## clean GaN(10-10) slab, F atom (bonded to 2 Ga of the surface) of reacted NF3 (split into N2 (with N from the slab, on Ga) and 3 × F (on Ga)), adsorbed at an areal density of 1.01/nm²
r2SCAN ΔSCF on r2SCAN+rVV10 geometries results
remark: its lab check passed, but had no case like this; other products may be lower
core-level F 1s binding energy (from the vacuum level of the adsorbate-free surface, calibrated to one measured line): 690.55 eV

## fluorinated wurtzite ZnO(10-10), with 11.9 F per nm², surface F atom (bonded to Zn, and to Ti of the adsorbate; level with the adsorbate-free surface's top heavy atom) beside reacted TiCl4 (split into Cl3Ti (on F, O and Zn) and Cl (on Zn)), coverage 0.75 per nm²
HSE06 ΔSCF on r2SCAN+rVV10 geometries results
remark: its lab check passed, but had no case like this; the surface is metastable, as it has a lower form; other products may be lower
core-level F 1s binding energy (from the vacuum level of the adsorbate-free surface, calibrated to one measured line): 692.21 eV

## bare (0001)-oriented β-Si3N4 surface, F atom (bonded to Si of the surface; one of 3 alike) of reacted octafluorocyclobutane (split into C4F5 (on N and Si) and 3 × F (on Si)), adsorbed at an areal density of 0.67/nm²
r2SCAN ΔSCF on r2SCAN+rVV10 geometries results
remark: its lab check passed, but had no case like this; the surface is metastable, as it has a lower form; other products may be lower
core-level F 1s binding energy (from the vacuum level of the adsorbate-free surface, calibrated to one measured line): 691.40 eV

## bare W(110), F atom (in F4W; bonded to W, and to W of the surface; F-W 1.98 Å, F-surface W 2.27 Å; one of 2 alike) of the adsorbed product of the step WF5* → WF4* + F* (earlier: WF6 dissociates at its bond to F), coverage 0.88 per nm²
PBEsol ΔSCF on r2SCAN+rVV10 geometries results
remark: its lab check passed, but had no case like this; the product may have lower forms
core-level F 1s binding energy (from the Fermi level, calibrated to one measured line): 684.97 eV